Calculated properties

MACE-MPA-0 (machine-learned potential) run on L10 NiFe [P4/mmm], +6.75% shear strain between [001] and [110] finished: strain energy = 18.75 meV atom⁻¹, shear stress component = 7.836 GPa
r²SCAN run on ordered Sn2ZnSe2.5Te0.5 [P3m1, #156] (remark: doubtful: the gap is so narrow that the bands may be inverted) finished: electron effective mass = 0.65 m0
GGA-PBEsol run on GdPd2Ga3 [P6/mmm, #191], in the GdPd2Al3 lattice finished: avg. NN distance r_NN = 2.685 Å, mean distance between the gallium site and the 8 closest atoms = 2.641 Å
GGA-PBEsol run on Zr3AlO [Cmcm] finished: bulk modulus = 147 GPa
GGA-PBEsol run on CdHfN2 [I41/amd], on the lattice of ZnHfN2 finished: electron effective mass = 0.51 m0
HLE16 run on In2Se5 [Cc], -1% uniaxial strain along [100] finished: theoretical band gap E_g = 1.65 eV
r²SCAN+D4 run on C3H3IN2O3 [P2_1/m, #11] (remark: doubtful) finished: direction-averaged hole mass m_h (harmonic mean) = 2.100 m0
r²SCAN+rVV10 run on tetragonal BFO, uniaxial strain ε = +1.2% along [110] finished: net magnetization = 0.00 μB per atom [experiment: BiFeO3 (perovskite): saturation moment per atom 0.01 μB (in a saturating field, 5 K, weak ferromagnetism of canted antiferromagnet, epitaxial film, SQUID magnetometry)]